First-principles data

With the study of a defect in HSE06 (with r2SCAN's lattice and size correction), we obtain for Hf on Al's site in Al2S3 [R-3c] a defect's acceptor level by HSE06, above the valence-band top of 3.32 eV, a defect's deepest level by HSE06, from the nearer band edge of 0.75 eV and a Hf's donor level below the conduction-band bottom, by HSE06 of 0.75 eV.
With the study of a defect in HSE06 (on r2SCAN+rVV10's structures), we obtain for Cl incorporated on the S sublattice (Cl_{S}) in Ge2 Rb2 S5 [C2/c, no. 15] a defect's acceptor level by HSE06, above the valence-band top of 2.06 eV, a defect's deepest level by HSE06, from the nearer band edge of 1.52 eV and a dopant donor level below the conduction-band bottom, by HSE06 of 1.52 eV.
With the study of a defect in HSE06 (with r2SCAN+rVV10's lattice and size correction), we obtain for the H interstitial (H_{i}) in Ga3 In2 Na5 O10 [I-4, no. 82] a defect's acceptor level by HSE06, above the valence-band top of 3.74 eV and a formation energy of interstitial H⁺ at the valence-band top, from H2 gas, by HSE06 of -1.75 eV.
With the study of a defect in HSE06 (with r2SCAN's lattice and size correction), we obtain for La incorporated on the Ba sublattice (La_{Ba}) in barium orthotitanate [P21/c, no. 14] a defect's acceptor level by HSE06, above the valence-band top of 5.49 eV, a defect's deepest level by HSE06, from the nearer band edge of 0.68 eV and a dopant donor level below the conduction-band bottom, by HSE06 of 0.68 eV.
With a hydrogen-like model (on r2SCAN+rVV10's band mass), we obtain for C incorporated on the N sublattice (C_{N}) in N4 Si2 W1 [R3m, no. 160] (remark: a hydrogen-like estimate) a defect's acceptor level by HSE06, above the valence-band top of 0.17 eV and a defect's deepest level by HSE06, from the nearer band edge of 0.17 eV.
With the study of a defect in HSE06 (with r2SCAN's lattice and size correction), we obtain for N vacancy in MgAl4GeN6 [P21] a defect's acceptor level by HSE06, above the valence-band top of 3.97 eV, a distance of the anion vacancy's deepest level from a band edge, by HSE06 of 1.47 eV and a defect's donor level by HSE06, below the conduction-band bottom of 1.47 eV.
Calculations on F incorporated on the S sublattice (F_{S}) in Ge1 S3 Si1 [P21/c, no. 14] with the study of a defect in HSE06 (with r2SCAN+rVV10's lattice and size correction) yield a defect's acceptor level by HSE06, above the valence-band top of 2.12 eV, a defect's deepest level by HSE06, from the nearer band edge of 0.78 eV and a F's donor level below the conduction-band bottom, by HSE06 of 0.78 eV.
Calculations on a S monovacancy (V_{S}) in S14 Ti3 Tl4 [C2/c, no. 15] with the study of a defect in HSE06 (in r2SCAN+rVV10's lattice) yield a defect's acceptor level by HSE06, above the valence-band top of 1.49 eV and a distance of the S vacancy's deepest level from a band edge, by HSE06 of 0.59 eV.
Calculations on Te vacancy in Bi4Te5S [Cm] with the study of a defect in HSE06 (with r2SCAN+rVV10's lattice and size correction) yield a defect's acceptor level by HSE06, above the valence-band top of 0.64 eV, a distance of the anion vacancy's deepest level from a band edge, by HSE06 of 0.21 eV and a defect's donor level by HSE06, below the conduction-band bottom of 0.21 eV.
Calculations on Li incorporated on the Zn sublattice (Li_{Zn}) in zinc iodide [Ibam, no. 72] with the study of a defect in HSE06 (on r2SCAN+rVV10's structures) yield a defect's acceptor level by HSE06, above the valence-band top of 0.70 eV and a defect's deepest level by HSE06, from the nearer band edge of 0.70 eV.
Calculations on F incorporated on the O sublattice (F_{O}) in lithium tellurate [P4122, no. 91] with the study of a defect in HSE06 (on r2SCAN's structures) yield a defect's acceptor level by HSE06, above the valence-band top of 3.15 eV, a defect's deepest level by HSE06, from the nearer band edge of 1.27 eV and a dopant donor level below the conduction-band bottom, by HSE06 of 1.27 eV.
Calculations on Zr incorporated on the Dy sublattice (Zr_{Dy}) in A-type dysprosia with the study of a defect in HSE06 (with r2SCAN's lattice and size correction) (remark: 4f levels left out) yield a defect's acceptor level by HSE06, above the valence-band top of 5.27 eV, a defect's deepest level by HSE06, from the nearer band edge of 0.64 eV and a dopant donor level below the conduction-band bottom, by HSE06 of 0.64 eV.
With the study of a defect in HSE06 (on r2SCAN's structures), we obtain for F incorporated on the O sublattice (F_{O}) in Ge1 O12 Pb2 Se4 [P21/c, no. 14] a defect's acceptor level by HSE06, above the valence-band top of 3.03 eV, a defect's deepest level by HSE06, from the nearer band edge of 1.82 eV and a dopant donor level below the conduction-band bottom, by HSE06 of 1.82 eV.
With a hydrogen-like model (on r2SCAN+rVV10's band mass), we obtain for the H interstitial (H_{i}) in B2 F6 Te1 [C2, no. 5] (remark: a hydrogen-like estimate) a defect's acceptor level by HSE06, above the valence-band top of 0.08 eV and a defect's deepest level by HSE06, from the nearer band edge of 0.08 eV.
Calculations on a S monovacancy (V_{S}) in Ga4 S3 Se1 [P63/mmc, no. 194] with the study of a defect in HSE06 (with r2SCAN+rVV10's lattice and size correction) yield a defect's acceptor level by HSE06, above the valence-band top of 1.50 eV and a distance of the S vacancy's deepest level from a band edge, by HSE06 of 0.65 eV.
With the study of a defect in HSE06 (with r2SCAN's lattice and size correction), we obtain for Sb incorporated on the Ti sublattice (Sb_{Ti}) in rhombohedral BTO a defect's acceptor level by HSE06, above the valence-band top of 3.68 eV, a defect's deepest level by HSE06, from the nearer band edge of 0.77 eV and a Sb's donor level below the conduction-band bottom, by HSE06 of 0.77 eV.